Simulation summary

solid-state La(iPr-guan)3, molecular crystal, SG C2/c, 4 f.u./primitive cell, hypothetical packing modeled on the Nd analog; rev-vdW-DF2; average La-N bond distance 2.535 angstrom; min. intermol. C-H dist. 2.78 angstrom; shortest intermolecular hydrogen–hydrogen contact distance 2.22 angstrom; shortest intermolecular carbon–carbon contact distance 3.55 angstrom